compound, symmetry, system, theory, result
zinc-blende GaSb, F-43m, "V substituting for Ga, 1 in 16", PBEsol+DMFT, maximum dynamically screened moment of a d shell in the paramagnetic state 2.674 Bohr magnetons; maximum instantaneous local moment of a d shell 2.975 Bohr magnetons
Au2GeSb, R-3m, "(11-20) face, slab thickness = 4.0 Å", r²SCAN+SOC, mean density of states in a window of roughly ±0.2 eV centred on E_F 0.399 states/eV per atom
ordered GaSe0.5S0.5, -, "neutral gallium vacancy (V(Ga)) (next to 1 Ga, 2 S and 1 Se) in a sheet, 32-site supercell", DFT-HSE06, calculated largest gap near E_F 2.359 eV; total spin magnetic moment of the cell 1 Bohr magnetons; highest spin magnetic moment among all atomic sites 0.159 Bohr magnetons
barium bismuth sulfide (Ba2Bi2S5), C2/m, -, r²SCAN+SOC, m_h* (harmonic average over directions) 0.326 mₑ